Computed values

At the rigid-ion Morse (force field) level, GeSi3O8 (C2) (biaxially strained by +1.5% in the (001) plane) shows an E_strain of 0.712 meV atom⁻¹ and an average of the two in-plane principal stresses (tension taken as positive) of 0.457 GPa.

At the PBEsol level, Sc4Se3Te3 (C2) (applied [010]–[001] shear of +1.2%) shows an E_strain of 0.305 meV atom⁻¹ and a shear stress of 0.321 GPa.

According to PET-OMAD-S+D3(BJ) (machine-learned potential), Ba2ZrTiO6 (Fm-3m) ((001) biaxial strain, ε∥ = +4.5%, ε⊥ = 0) has an E_strain of 59.81 meV atom⁻¹ and an average of the two in-plane principal stresses (tension taken as positive) of 14.35 GPa.

At the rigid-ion Morse (force field) level, SrCaZr2O6 (I-42m) (-2% strain applied along the [001] axis) shows an E_strain of 7.754 meV atom⁻¹ and a uniaxial tensile stress (negative in compression) of -9.396 GPa.

According to PBE, Hf3ZrO8 (P-4m2) (+1.5% [100] uniaxial strain, lateral dimensions fixed) has an E_strain of 2.492 meV atom⁻¹ and a uniaxial tensile stress (negative in compression) of 5.106 GPa.

According to PET-OMat-S (machine-learned potential), Co2CuAl3 (C2/m) (-3.6% biaxial strain in the (001) plane) has an E_strain of 26.34 meV atom⁻¹ and an average of the two in-plane principal stresses (tension taken as positive) of -9.596 GPa.

At the PBEsol level, CuAlTi2O6 (R3) ((0001) biaxial strain, ε∥ = -2.25%, ε⊥ = 0) shows an E_strain of 17.54 meV atom⁻¹ and an average of the two in-plane principal stresses (tension taken as positive) of -13.49 GPa.

At the SevenNet-0 (machine-learned potential) level, Hf2Zr3O10 (C2/m) (applied [001]–[010] shear of +4.5%) shows an E_strain of 4.711 meV atom⁻¹ and a shear stress of 3.011 GPa.

According to PBEsol, BaTiTe2H2 (Pmm2) (biaxially strained by +2.25% in the (100) plane) has an E_strain of 8.656 meV atom⁻¹ and an average of the two in-plane principal stresses (tension taken as positive) of 3.102 GPa.

According to SevenNet-l3i5 (machine-learned potential), Ba3CdF8 (Pm) (-1.2% strain applied along the [100] axis) has an E_strain of 0.451 meV atom⁻¹ and a uniaxial tensile stress (negative in compression) of -0.695 GPa.

According to PBE, MgZn3O4 (Pmm2) (biaxially strained by -0.75% in the (001) plane) has an E_strain of 0.487 meV atom⁻¹ and an average of the two in-plane principal stresses (tension taken as positive) of -0.774 GPa.

At the MACE-MPA-0 (machine-learned potential) level, FeCoSn2 (P6/mmm) (biaxially strained by +3.6% in the (0001) plane) shows an E_strain of 34.71 meV atom⁻¹ and an average of the two in-plane principal stresses (tension taken as positive) of 8.096 GPa.

At the PBE level, w-BN (biaxially strained by +1% in the (0001) plane) shows an E_strain of 3.738 meV atom⁻¹ and an average of the two in-plane principal stresses (tension taken as positive) of 9.997 GPa.

According to PBEsol, Mg3PAs (Cmme) (+2.4% uniaxial strain along [001], other dimensions held) has an E_strain of 3.966 meV atom⁻¹ and a uniaxial tensile stress (negative in compression) of 2.354 GPa.

According to r²SCAN, a nanosheet of GeS (uniaxial strain εxx = +1.5%, x ∥ shortest lattice vector) has an E_strain of 1.009 meV atom⁻¹ and a uniaxial stress as force per unit width (positive for tension) of 0.501 N/m.

According to PET-OMat-S (machine-learned potential), SnGeSi2O8 (P1) (+1.6% uniaxial strain along [001], other dimensions held) has an E_strain of 1.637 meV atom⁻¹ and a uniaxial tensile stress (negative in compression) of 1.882 GPa.